Compound & Case & Theory & Remark & Stable defect charge at E$_F$ − E$_V$ = 0, with E$_V$ that of a-Si$_3$N$_4$ [e] & q(E$_F$ = E$_{CBM}$), a-Si$_3$N$_4$ [e] \\
\hline
N dangling bond (backed by two Si) near the interface of SiO2 on Si3N4 (model 2) & in the amorphous Si$_3$N$_4$, 2.7 Å away from interface 2 & HSE06 & one site in one model; shallow levels aren't counted; the defect moves or rebonds away from this site; probably a metastable form & 1 & -1 \\